[DFT-r2SCAN] Si(111) with an on-top Cl monolayer (one per top Si) in which F replaces Cl at an areal density of 2.6 nm⁻², recoil ejection of SiF from the surface, kick along the outward normal to the group SiF as a whole, which has 3 Si-Si bonds to the surface and whose Si lies 2.06 Å below the highest atom, 1.15 nm² cell at 0 K: mean length of its Si-Si bonds to the surface (before the kick) = 2.35 Å, Si-F bond length within the group (before the kick) = 1.61 Å, total Bader charge of the group (before the kick) = -0.05 e